First-principles data

[G₀W₀@r2SCAN] V4SiN3 [P63/mmc], start: r²SCAN: G0W0 electron lifetime at 2 eV = 2.3 fs, electron λ_inel (2 eV, G₀W₀) = 0.4 nm, G0W0 hole lifetime at 2 eV = 3.5 fs, inelastic mean free path (IMFP) of 2 eV holes from G₀W₀ = 1.1 nm, electron λ_inel (5 eV, G₀W₀) = 0.3 nm
[G₀W₀@r2SCAN] cubic Ti3Pt [Pm-3n]: G0W0 electron lifetime at 2 eV = 3.83 fs, electron λ_inel (2 eV, G₀W₀) = 1.0 nm, electron λ_inel (5 eV, G₀W₀) = 0.4 nm, G0W0 hole lifetime at 2 eV = 2.4 fs, inelastic mean free path (IMFP) of 2 eV holes from G₀W₀ = 0.8 nm
[G₀W₀@r2SCAN] orthorhombic MoCr3 [Cmcm], start: r²SCAN: G0W0 electron lifetime at 2 eV = 6.8 fs, electron λ_inel (2 eV, G₀W₀) = 1.3 nm, G0W0 hole lifetime at 2 eV = 8.9 fs, inelastic mean free path (IMFP) of 2 eV holes from G₀W₀ = 2.5 nm, electron λ_inel (5 eV, G₀W₀) = 1.2 nm
[G₀W₀@r2SCAN] cubic Li2Pt3Ge [P4332], start: r²SCAN: G0W0 electron lifetime at 2 eV = 9.8 fs, electron λ_inel (2 eV, G₀W₀) = 5.6 nm, G0W0 hole lifetime at 2 eV = 6.3 fs, inelastic mean free path (IMFP) of 2 eV holes from G₀W₀ = 0.9 nm, electron λ_inel (5 eV, G₀W₀) = 1.0 nm
[G₀W₀@r2SCAN] tetragonal ScZr2Si2 [P4/mbm]: G0W0 electron lifetime at 2 eV = 5.3 fs, electron λ_inel (2 eV, G₀W₀) = 1.7 nm, electron λ_inel (5 eV, G₀W₀) = 0.4 nm, G0W0 hole lifetime at 2 eV = 4.3 fs, inelastic mean free path (IMFP) of 2 eV holes from G₀W₀ = 1.1 nm
[G₀W₀@r2SCAN] cubic Y3AlO [Pm-3m]: G0W0 electron lifetime at 2 eV = 2.65 fs, electron λ_inel (2 eV, G₀W₀) = 1.0 nm, electron λ_inel (5 eV, G₀W₀) = 0.4 nm, G0W0 hole lifetime at 2 eV = 5.7 fs, inelastic mean free path (IMFP) of 2 eV holes from G₀W₀ = 2.0 nm
[G₀W₀@r2SCAN] cubic Sc2InAl [Fm-3m]: G0W0 electron lifetime at 2 eV = 2.6 fs, electron λ_inel (2 eV, G₀W₀) = 0.8 nm, electron λ_inel (5 eV, G₀W₀) = 0.48 nm, G0W0 hole lifetime at 2 eV = 5.5 fs, inelastic mean free path (IMFP) of 2 eV holes from G₀W₀ = 3.5 nm
[G₀W₀@r2SCAN] tetragonal TaCo2Al5 [I4/mmm]: G0W0 electron lifetime at 2 eV = 7.9 fs, electron λ_inel (2 eV, G₀W₀) = 2.93 nm, electron λ_inel (5 eV, G₀W₀) = 1.2 nm, G0W0 hole lifetime at 2 eV = 4.5 fs, inelastic mean free path (IMFP) of 2 eV holes from G₀W₀ = 1.1 nm
[G₀W₀@r2SCAN] monoclinic Li6Mg3Tl [P21/m]: G0W0 electron lifetime at 2 eV = 5.5 fs, electron λ_inel (2 eV, G₀W₀) = 3.5 nm, electron λ_inel (5 eV, G₀W₀) = 0.9 nm, G0W0 hole lifetime at 2 eV = 3.6 fs, inelastic mean free path (IMFP) of 2 eV holes from G₀W₀ = 1.8 nm
[G₀W₀@r2SCAN] Rh3Sb [Pmmn], start: r²SCAN: G0W0 electron lifetime at 2 eV = 4.4 fs, electron λ_inel (2 eV, G₀W₀) = 3.1 nm, G0W0 hole lifetime at 2 eV = 2.5 fs, inelastic mean free path (IMFP) of 2 eV holes from G₀W₀ = 0.5 nm, electron λ_inel (5 eV, G₀W₀) = 1.5 nm
[G₀W₀@r2SCAN] shandite-type Rh3In2S2: G0W0 electron lifetime at 2 eV = 5.2 fs, electron λ_inel (2 eV, G₀W₀) = 2.3 nm, electron λ_inel (5 eV, G₀W₀) = 1.3 nm, G0W0 hole lifetime at 2 eV = 3.1 fs, inelastic mean free path (IMFP) of 2 eV holes from G₀W₀ = 0.71 nm
[G₀W₀@r2SCAN] orthorhombic Nb3S2 [Pnma], start: r²SCAN: G0W0 electron lifetime at 2 eV = 6.4 fs, electron λ_inel (2 eV, G₀W₀) = 1.7 nm, G0W0 hole lifetime at 2 eV = 5.6 fs, inelastic mean free path (IMFP) of 2 eV holes from G₀W₀ = 1.0 nm, electron λ_inel (5 eV, G₀W₀) = 0.5 nm